{"formula": "gas-phase reaction MoOF4 + cyclo[OSiH2OSiH2OSiH2OSiH2] → MoO(OSiH2OSiH2OSiH2OSiH2F)F3", "case": "second reactant: a molecular model of a siloxane ring of four Si; surface modeled: silica", "xc": "PBE0-D3(BJ)//ωB97X-D3(BJ)", "remark": "not checked against measurements; the new group bends back onto the metal, which a surface may not allow", "enthalpy change from reactants to products at 298 K [kJ mol⁻¹]": -66.1}
{"formula": "gas-phase formation of TiBr3Cl and AlBrCl2 from TiBr4 and AlCl3 via ligand exchange", "xc": "ωB97M-V//ωB97X-D3(BJ)", "remark": "not checked against measurements", "enthalpy change from reactants to products at 298 K [kJ mol⁻¹]": 0.6, "ΔG of reaction at 100 °C and 1 bar [kJ mol⁻¹]": -8.3, "ΔG of reaction at 200 °C and 1 bar [kJ mol⁻¹]": -10.9, "ΔG of reaction at 300 °C and 1 bar [kJ mol⁻¹]": -13.5, "ΔG of reaction at 400 °C and 1 bar [kJ mol⁻¹]": -16.1}
{"formula": "bimolecular gas-phase abstraction step H + RhF6 → RhF5 + HF", "xc": "ωB97M-V//ωB97X-D3(BJ)", "remark": "this method missed its lab check on transition metals' reaction enthalpies", "enthalpy change from reactants to products at 298 K [kJ mol⁻¹]": -413.1, "ΔG of reaction at 100 °C and 1 bar [kJ mol⁻¹]": -437.1, "ΔG of reaction at 200 °C and 1 bar [kJ mol⁻¹]": -443.2, "ΔG of reaction at 300 °C and 1 bar [kJ mol⁻¹]": -449.0, "ΔG of reaction at 400 °C and 1 bar [kJ mol⁻¹]": -454.5}
{"formula": "gas-phase reaction Ru(EtCp)(dmpd) + HF → Ru(dmpd)F + EtCpH", "case": "dmpd: 2,4-dimethylpentadienyl", "xc": "r2SCAN-D4//PBE0-D3(BJ)", "remark": "not checked against measurements", "reaction enthalpy change, ΔH_rxn (298 K) [kJ mol⁻¹]": 183.5}
{"formula": "gas-phase reaction BCl2(NHEt) → BCl2(NH2) + C2H4", "xc": "PBE0-D3(BJ)", "remark": "not checked against measurements", "reaction enthalpy change, ΔH_rxn (298 K) [kJ mol⁻¹]": 89.3, "ΔS_rxn at 298 K and 1 bar [J/(mol K)]": 147}
{"formula": "formation of PtOCl2(CO) and N2 from PtCl2(CO) and N2O by gas-phase O-atom transfer", "xc": "CCSD(T)//ωB97X-D3(BJ)", "remark": "the same calculation in ωB97M-V missed its lab check on transition metals' reaction enthalpies; a large T1 diagnostic; strong spin-orbit coupling is left out", "enthalpy change from reactants to products at 298 K [kJ mol⁻¹]": -45.2}
{"formula": "gas-phase reaction Li(OMe) → LiH + HCHO", "xc": "CCSD(T)//PBE0-D3(BJ)", "remark": "not checked against measurements", "reaction enthalpy change, ΔH_rxn (298 K) [kJ mol⁻¹]": 229.0}
{"formula": "the gas-phase reaction Nb(CH3O)5 → Nb(CH3O)4 + CH3O", "xc": "optB88-vdW//PBE0-D3(BJ)", "remark": "not checked against measurements", "molar enthalpy of reaction at 298 K [kJ mol⁻¹]": 383.3}
{"formula": "the gas-phase reaction GaH2(NiPr2) → GaH + HNiPr2", "xc": "r2SCAN-D4//PBE0-D3(BJ)", "remark": "not checked against measurements", "reaction enthalpy change, ΔH_rxn (298 K) [kJ mol⁻¹]": 124.4}
{"formula": "gas-phase reaction SiCl3OC(CH3)(CHC(CH3)(O)) → CH3CCC(CH3)O + SiCl3OH", "xc": "r2SCAN+rVV10//PBE0-D3(BJ)", "remark": "not checked against measurements", "molar enthalpy of reaction at 298 K [kJ mol⁻¹]": 160.8}
{"formula": "gas-phase reaction CH3NCH2 → CH2N + CH3", "xc": "ωB97M-V//PBE0-D3(BJ)", "molar enthalpy of reaction at 298 K [kJ mol⁻¹]": 305.1}
{"formula": "gas-phase ligand exchange Al(CH3CH(CH3)O)(CH3)2 + Si2H6 → AlH(CH3CH(CH3)O)(CH3) + CH3SiH2SiH3", "xc": "r2SCAN-D4//ωB97X-D3(BJ)", "remark": "not checked against measurements", "enthalpy change from reactants to products at 298 K [kJ mol⁻¹]": 6.7}
{"formula": "gas-phase reaction PH2(NCO) → PH + HNCO", "xc": "CCSD(T)//PBE0-D3(BJ)", "remark": "not checked against measurements", "reaction enthalpy change, ΔH_rxn (298 K) [kJ mol⁻¹]": 199.7}
{"formula": "the gas-phase addition MoO2F2 + CH4 → Mo(CH3O)(OH)F2", "xc": "r2SCAN-D4//ωB97X-D3(BJ)", "remark": "not checked against measurements", "enthalpy change from reactants to products at 298 K [kJ mol⁻¹]": 191.4}
{"formula": "gas-phase proton-transfer reaction WOF4 + CH3OH → WO(CH3O)F3 + HF", "xc": "CCSD(T)//ωB97X-D3(BJ)", "remark": "the same calculation in ωB97M-V missed its lab check on transition metals' reaction enthalpies", "enthalpy change from reactants to products at 298 K [kJ mol⁻¹]": -3.1}
{"formula": "gas-phase reaction Zn(C2H5)(acac) → Zn(C2H5) + acac", "case": "acac: acetylacetonate", "xc": "CCSD(T)//PBE0-D3(BJ)", "remark": "not checked against measurements", "molar enthalpy of reaction at 298 K [kJ mol⁻¹]": 419.3}